Task: estimate the r²SCAN on r²SCAN+rVV10 geometries result for a surface Hf atom (bonded to 5 O and N, and to F of the adsorbate; 1.1 Å below the adsorbate-free surface's top heavy atom; one of 2 alike) beside reacted hexafluorobutadiene (split into C4F5 (on O) and F (on Hf)) on aminated monoclinic HfO2(001) (bridging NH2: 3.8 nm⁻², bridging OH: 3.8 nm⁻²) (coverage 0.95 per nm²) (remark: the surface is metastable, as it has a lower form; other products may be lower).
Answer: ground-state partial charge on Hf from Bader analysis 2.64 e, atoms-in-molecules (AIM) charge on Hf with the core vacancy present and its charge counted 2.77 e and CLS_max − CLS_min for Hf 4f7/2 over like atoms (initial state) 0.22 eV